When one impact of a neutral 6.8 eV Xe atom on adsorbate-free Pt(111) (30° off-normal incidence, aimed along a line 1.18 Å from one top-layer Pt atom and 1.58 Å from another, substrate temperature 0 K, depths relative to the highest substrate atom, negative above it) is calculated with r2SCAN molecular dynamics (remark: one trajectory, not a mean), the projectile depth at 1.3 fs is -4.19 Å, the projectile depth at 24 fs is -3.56 Å, the projectile depth at 44.4 fs is -3.00 Å, the projectile depth at 65.1 fs is -2.44 Å, the projectile depth at 88.1 fs is -1.92 Å and the projectile depth at 93.9 fs is -1.84 Å.
We ran r2SCAN molecular dynamics on one impact of a neutral 15 eV Ar atom on fluorinated (-111) facet of m-HfO2 carrying 18.3 F per nm² (incident along the normal, aimed at a point 0.1 Å from the highest Hf atom, on a line that passes 0.54 Å from F 1.8 Å above the top and 0.10 Å from Hf at the top, slab at 0 K, depths below the host's highest atom, negative above it) (remark: one trajectory, not a mean) and found that its projectile depth at 1.3 fs is -4.97 Å, its projectile depth at 8.9 fs is -4.32 Å, its projectile depth at 16.7 fs is -3.67 Å, its projectile depth at 23.8 fs is -3.17 Å, its projectile depth at 28 fs is -2.95 Å and its projectile depth at 44.1 fs is -2.45 Å.
We ran r2SCAN molecular dynamics on one impact of a neutral 25 eV He atom on adsorbate-free W(100) (incident along the normal, on a line that passes 0.35 Å from W 1.5 Å below the top and 1.87 Å from W 3.1 Å below the top, slab at 0 K, depths below the host's highest atom, negative above it) (remark: one trajectory, not a mean) and found that its projectile depth at 11.1 fs is 0.58 Å, its projectile depth at 13.3 fs is 0.39 Å, its projectile depth at 18.5 fs is -0.61 Å, its projectile depth at 22.6 fs is -1.65 Å, its projectile depth at 26.5 fs is -2.70 Å and its projectile depth at 30.5 fs is -3.75 Å.
We ran r2SCAN molecular dynamics on one impact of a neutral 25 eV Cl atom on adsorbate-free Mo(110) (θ = 0° from the surface normal, impact parameter b = 0.87 Å (Mo, top layer) and 0.84 Å (Mo, depth 2.1 Å), T_slab = 0 K, depth = 0 at the topmost host atom, negative above) (remark: one trajectory, not a mean) and found that its projectile depth at 0.7 fs is -3.41 Å, its projectile depth at 5.9 fs is -2.78 Å, its projectile depth at 10.9 fs is -2.15 Å, its projectile depth at 16.1 fs is -1.52 Å, its projectile depth at 20.6 fs is -1.10 Å and its projectile depth at 24.3 fs is -0.94 Å.
We ran r2SCAN molecular dynamics on one impact of a neutral 25 eV Ar atom on initially clean buckled-dimer Si(100)-p(2×2) with 10.2 Cl atoms added per nm² (incidence: normal, impact parameters: 1.95 Å (Cl, 1.1 Å deep) and 1.75 Å (Si, 4.3 Å deep), slab temperature: 0 K, depth origin: topmost host atom, positive downward) (remark: one trajectory, not a mean) and found that its projectile depth at 1.2 fs is -2.05 Å, its projectile depth at 7.1 fs is -1.40 Å, its projectile depth at 13 fs is -0.75 Å, its projectile depth at 19.1 fs is -0.11 Å, its projectile depth at 25.5 fs is 0.54 Å and its projectile depth at 32.4 fs is 1.17 Å.
When one impact of a neutral 5 eV Ar atom on graphite(0001) slab (45° off-normal incidence, aimed along a line 1.47 Å from one top-layer C atom and 0.92 Å from another, substrate temperature 0 K, depths relative to the highest substrate atom, negative above it) is calculated with r2SCAN molecular dynamics (remark: one trajectory, not a mean), the projectile depth at 1.3 fs is -3.44 Å, the projectile depth at 15.6 fs is -2.95 Å, the projectile depth at 28.6 fs is -2.52 Å, the projectile depth at 44.2 fs is -2.12 Å, the projectile depth at 49.4 fs is -2.05 Å and the projectile depth at 62.4 fs is -2.02 Å.
When one impact of a neutral 25 eV Ar atom on bare Si0.5Ge0.5(100)-p(2×2) with asymmetric dimers (incident along the normal, aimed at a point 0.1 Å from the highest Si atom, on a line that passes 0.10 Å from Si 0.9 Å below the top and 1.97 Å from Ge 3.1 Å below the top, slab at 0 K, depths below the host's highest atom, negative above it) is calculated with r2SCAN molecular dynamics (remark: one trajectory, not a mean), the projectile depth at 1.2 fs is -3.02 Å, the projectile depth at 7.1 fs is -2.37 Å, the projectile depth at 13 fs is -1.72 Å, the projectile depth at 19.1 fs is -1.07 Å, the projectile depth at 26 fs is -0.45 Å and the projectile depth at 27.5 fs is -0.35 Å.
We ran r2SCAN molecular dynamics on one impact of a neutral 25 eV Ar atom on structurally reorganized variant of NH2- and NH-bearing amorphous Si3N4 (incident along the normal, on a line that passes 1.32 Å from N 3.1 Å below the top and 1.86 Å from N 2.8 Å below the top, slab at 0 K, depths below the host's highest atom, negative above it) (remark: one trajectory, not a mean; a learned potential made the glass) and found that its projectile depth at 1.2 fs is -0.95 Å, its projectile depth at 7.1 fs is -0.30 Å, its projectile depth at 13 fs is 0.35 Å, its projectile depth at 19 fs is 1.00 Å, its projectile depth at 25.2 fs is 1.64 Å and its projectile depth at 33.8 fs is 2.34 Å.